{"compound": "a-MoO3 with 4.1 OH/nm² (Mo native oxide model)", "system": "reaction HfCl4 → HfCl3* + Cl*, 1.46 nm² cell, gas at 10 Pa", "method": "transition-state theory on r2SCAN+rVV10", "remark": "this method missed its lab check on sticking probabilities; an upper limit; from a constrained structure, not a true saddle; one patch of a glass that a learned potential made; with estimated vibrations", "log₁₀ of the Arrhenius prefactor for the surface reaction starting from the adsorbed state, in s⁻¹, at 250 °C": 12.6, "log10[k(250 °C)/s⁻¹] for the adsorbed precursor state reacting": 9.0}